DFT results

The etch step (*N)Si(OH)3 + H2O(g) + H2O(g) → *NH + H2O(g) + Si(OH)4(g) (H2O breaking the last Si-N back bond, with a second H2O as the proton's relay; once the site has reacted with 2 H2O) on β-Si3N4(0001) surface with 6.0 OH groups and 6.0 NH groups per nm² (simulation box with 1.50 nm² in-plane area) was studied in r²SCAN+rVV10 (remark: the reference surface relaxed to a lower form; the surface is metastable, as it has a lower form), where its out-of-plane dipole change per cell at the transition state (relative to the surface before reaction, positive outwards) equals 0.09 e Å and its dipole moment change Δμz per cell (z pointing out of the surface, after minus before the step, any volatile product removed) equals 0.03 e Å.
Within r²SCAN+rVV10, a neutral P atom on N's site in clean (0001) surface of AlN with aluminum adatoms in a 2×2 pattern (simulation box cross-sectional area: 1.00 nm2) is found to have a change in the cell's outward dipole (with P in the second atomic layer, from the slab with P in the sixth atomic layer) of 0.09 e Å.
Within r²SCAN+rVV10, the etch step H2O2(g) → H2O (near the surface, with no covalent bond to it) + O (on a further Ge and a further Si), with the surface's Ge-Si parted (the first reaction of H2O2 near the Ge-Si dimer bond of (*Ge)(*Si)(*SiH)GeH) on dimerized Si0.5Ge0.5(100)-(2×1) with all dimer atoms singly capped by hydrogen (at a site with one Ge that starts bonded to H at 1.54, Si at 2.40, Si at 2.46 and Ge at 2.44 Å, 1.22 nm² cell) (remark: one random arrangement of the alloy) is found to have an out-of-plane dipole change per cell at the transition state (relative to the surface before reaction, positive outwards) of -0.10 e Å, a net charge on the reacting Ge atom at the transition state from Hirshfeld population analysis of 0.05 e, a net charge on the reacting Si atom at the transition state from Hirshfeld population analysis of 0.07 e and a change in surface-normal dipole per cell with products adsorbed vs. the pre-reaction surface (outward positive) of 0.06 e Å.
The etch step (*O)SiF3 + CHF3(g) → *OCHF2 + SiF4(g) (CHF3 breaking the last Si-O back bond; once the site has reacted with 2 HF) on amorphous SiO2 with 4.1 OH per nm² (at the Si that starts bonded to F at 1.56, F at 1.57, F at 1.57 and O at 1.60 Å, whose 1.60 Å bond breaks, 1.45 nm² cell) was studied in r²SCAN+rVV10 (remark: one patch of a glass that a learned potential made; one site of one small amorphous model; the saddle may be that of another motion; the surface is metastable, as it has a lower form), where its out-of-plane dipole change per cell at the transition state (relative to the surface before reaction, positive outwards) equals -0.28 e Å.